| formula | symmetry | system | functional | remark | result |
|---|---|---|---|---|---|
| H-saturated Si(100)-2×1 (two H per dimer, one on each Si) | - | band of the skeletal bend at N bonded to two C and Hf (mixed with the skeletal bend at Hf bonded to three N and Si; the 2nd highest in wavenumber of 3 such; one mode per cell) at the reacting site after the step Si-H* + Hf(NEt2)4 → Si-Hf(NEt2)3* + HNEt2, 1.2 nm² per periodic cell | rev-vdW-DF2 | not checked against measurements; the product may have lower forms | infrared intensity (per cell, field normal to the surface) 3.2 km/mol |
| T-phase (P42/nmc) HfO₂ (001) film with 8 layers of metal ions and vacuum on both sides | - | 2 O removed from each face of the 25 Å² slab cell with 2 F added for each one, indexed using cell edges of 3.6, 3.6 and 5.2 Å | LDA on r2SCAN+rVV10 geometries | not checked against measurements; it may have no barrier to the lower form; only metastable | surface energy (mean of both faces, relative to the crystal and free HF and H2O at 0 K) -0.9 J/m²; energy relative to the bulk monoclinic (P21/c) phase and free HF and H2O at 0 K -73.8 meV per cation; energy change from the bare film (per O replaced by 2 F, taking up HF and giving off H2O, negative if favorable) -2.146 eV |
| α-cristobalite SiO2(101) with 4.9 single silanols per nm² | - | reaction B-O-H* + TiCl4 → B-O-TiCl3* + HCl (next cycle's ligand exchange; following O-H* + BCl3 → O-BCl2* + HCl and then O-BCl2* + H2O → O-BCl(OH)* + HCl and then O-BCl(OH)* + H2O → O-B(OH)2* + HCl; the grafted B is bonded to one O of the surface), 1.63 nm² cell | RPBE//r2SCAN+rVV10 | r2SCAN+rVV10 missed its lab check on barriers | activation barrier (from the adsorbed state) 0.84 eV; transition-state energy (relative to the separated reactants) 1.37 eV; reverse barrier (from the adsorbed products) 0.39 eV; overall barrier (largest rise from any state to a later one, desorption included) 1.37 eV |
| the reaction Ru(C6H6)(chd)* → Ru(cyclo[CCHCHCHCHCH])(chd)* + H* on Ru(10-15) precovered with 1.2 chd per nm² | - | 1.69 nm² cell, chd: 1,3-cyclohexadiene | harmonic transition-state theory on optB88-vdW//rev-vdW-DF2 | the same calculation in rev-vdW-DF2 missed its lab check on clean surfaces' barriers; an adsorbate's ring lies on the surface, and has nearly left its metal; may be too fast, as any rise to the separated fragments isn't counted | log10 of the forward rate constant in s⁻¹ (200 °C) 6.4; log10 of the forward rate constant in s⁻¹ (300 °C) 7.5; log10 of the forward rate constant in s⁻¹ (400 °C) 8.4 |
| reactant complex (RC) of the oxidative addition CuI(g) + CH₃OH(g) → CuH(CH₃O)I(g) | - | singlet spin state | PBE0-D3(BJ)//ωB97X-D3(BJ) | not checked against measurements | enthalpy at 298 K relative to the separated reactants -103.6 kJ/mol |
| Ru self-diffusion along the coincidence interface of Ru(0001) with Al-terminated α-Al2O3(0001) | - | matched at 3:1 surface cells, rotated by 30°, Al2O3 strained by -1.6% and -1.6% | RPBE | the same calculation in r2SCAN missed its lab check; an idealized interface; the cell's two interfaces act on each other across the thin layer | migration barrier of the Ru self-interstitial (along [2-1-10]) 1.45 eV; migration barrier of the Ru self-interstitial (along [01-10]) 1.45 eV |
| non-crystalline Ga-Zn oxide of metal composition Ga:Zn = 5:1 | - | Ga atom (bonded to 4 O; 2.89 Å from the defect) at an O vacancy (charge +2; the missing O was bonded to 3 Ga; nearest metals Ga at 2.0 Å, Ga at 2.1 Å, Ga at 2.7 Å, Ga at 2.9 Å and Ga at 3.3 Å) | HSE06 on r2SCAN geometries | such values missed their lab check; a learned potential made the glass; includes a lasting rearrangement of the glass | quadrupole coupling C_Q of ⁷¹Ga 14.9 MHz |
| a-SiO₂ (1 OH per 6 Si, Si₃₆O₇₅H₆ supercell) | - | reaction Si-OH + H2S → Si-SH + H2O of one molecule with one Si-OH bond, scission of one typical 1.61 Å bond, first shell of attacked Si: 4 O, of departing O: 1 H + 1 Si, O-centered angle involving this bond 117° | transition-state theory on r2SCAN+rVV10 | not checked against measurements; the glass is a bond-switching model; the highest of 2 saddles; a higher saddle may lie on the way; no tunnelling or back reaction | log10 of the prefactor in s⁻¹ (including the zero-point term, 900 °C) 12.0 |
| Zn at the Cu Σ11 (332) symmetric tilt GB with [11̄0] tilt axis (fcc) | - | Cu substitutional site, 3.6 Å off the boundary plane, 1 solute/1.20 nm² | r²SCAN | this method missed its lab check | segregation energy from a substitutional site in bulk Cu (negative if bound) -0.04 eV |
| NiAl | Pm-3m | C-O pair (C off-centre on a vacant Ni site and O off-centre on a vacant Ni site), CsCl type structure, 108-site supercell | PBEsol on rescaled r2SCAN geometries | not checked against measurements; the lone C has another site of nearly the same energy; may include binding to the vacancies beside the guests; the two sharing one site, which wasn't tried, may be lower; only an order of magnitude, with no vibrational entropy | log10 of the equilibrium pairing constant (the pairs' concentration over the product of the lone atoms', all per host atom, in dilute solution at 100 °C) 15.8; log10 of the equilibrium pairing constant (the pairs' concentration over the product of the lone atoms', all per host atom, in dilute solution at 400 °C) 8.6 |
| TiN | Fm3̄m, cubic | type-B close-packed step edge with a triangular microfacet on the Ti-terminated (111) face, (332) vicinal, unreconstructed one-layer step, 13.8 Å wide terraces, PBEsol lowest-energy edge termination at midpoint chemical potentials, least-coordinated Ti having 3 neighbours, Δn(N) = +0.67 per period vs. bulk and terraces | r2SCAN+rVV10 on rescaled PBEsol geometries | this method missed its lab check; run without spin, though a magnetic state lies lower; the unreconstructed terrace may be unstable against steps | step formation energy per period (chemical potentials midway between the pure elements' limits) -631 meV; step formation energy per length (chemical potentials midway between the pure elements' limits) -210.8 meV/Å; step formation energy per period (Ti-rich, at pure Ti's chemical potential) 733 meV; step formation energy per period (N-rich, at pure N's chemical potential) -1995 meV |
| a C vacancy near the interface of SiO2 on 4H-SiC(11-20) | - | 5.3 Å into the 4H-SiC from interface 1, at a site bonded to 4 Si | TASK | one site in one model; the same calculation in HSE06 missed its lab check | effective correlation energy U (charge +1) 0.05 eV; effective correlation energy U (charge 0) 1.32 eV; effective correlation energy U (charge -1) -0.16 eV |